monoclinic HfO2 in P21/c, vacancy of O next to a vacancy of O, on the O site with 3 Hf neighbours at a mean 2.08 Å and the O site with 3 Hf neighbours at a mean 2.08 Å, net spin 1 μB at charge +3 and 0 μB at charge +2 by DD-r2SCAN (remark: the pair isn't bound at some charges; such barriers missed their lab check, and real ones can be far lower) -> Marcus capture barrier (electron capture at charge +3) 0.85 eV
α-cristobalite SiO2(101) surface with 4.9 single silanol groups per nm², band of the symmetric C-H stretch of CH3 bonded to Si (3 modes per cell) at the reacting site before the step O-SiMe3* + Al2Me6 → O-Al2Me5* + SiMe4 (earlier: SiMe3(NMe2) binds at O-H and loses NMe2 as HNMe2), slab model with a cell area of 1.6 nm² by GGA-PBEsol (remark: not checked against measurements; rough, from few k-points) -> infrared intensity (per cell, summed over both in-plane directions) 6.3 km/mol